Compound	Space group	System	Method	Remark	Lowest thermodynamically stable charge state [e]
cubic strontium titanate	Pm-3m, #221	substitutional carbon impurity at the titanium site	DD-RSH-CAM	a further charge may be stable	0.00
tetragonal GeSi3	P-4m2, #115	substitutional cadmium impurity at the silicon site, an ordered alloy, on the 2g site with 2 Si + 2 Ge neighbours at a mean 2.38 Å	r2SCAN with HSE06 band edges	a charge may not be stable; a further charge may be stable; this method missed its lab check	-2
alpha-aluminum fluoride	-	interstitial titanium atom	r2SCAN with HSE06 band edges	a lower state may be missing	-2
ZrO2	Pca21	Ge on Zr's site	HSE06	-	-2
cubic cadmium sulfide	F-43m, #216	interstitial nitrogen atom	DD-RSH-CAM	a lower state may be missing; a further charge may be stable; this method missed its lab check	0.00
orthorhombic HfZrO4 (HZO)	Cmmm, #65	interstitial arsenic atom	DD-RSH-CAM	a lower state may be missing; the carriers may be the host's own; a charge may not be stable; this method missed its lab check	-5
rutile MgF2	P42/mnm	interstitial O	HSE06	a lower state may be missing; the guest may have taken a host atom's site; this method missed its lab check	-2
cubic BAs	F-43m	interstitial Ta	r2SCAN with HSE06 band edges	a lower state may be missing	-1
2H-molybdenum diselenide	P63/mmc, #194	substitutional lanthanum impurity at the molybdenum site	DD-RSH-CAM	a charge may not be stable; this method missed its lab check	-3
sinoite (disilicon dinitride oxide)	-	substitutional hafnium impurity at the silicon site	DD-RSH-CAM	a charge may not be stable; the carriers may be the host's own	-3
YAG (YAG)	-	substitutional boron impurity at the aluminum site, on the 24d site with 4 O neighbours at a mean 1.77 Å	HSE06	-	0.00
4H-silicon carbide	-	substitutional bismuth impurity at the silicon site, on the 2b site with 4 C neighbours at a mean 1.89 Å	r2SCAN with HSE06 band edges	a further charge may be stable; this method missed its lab check	0.00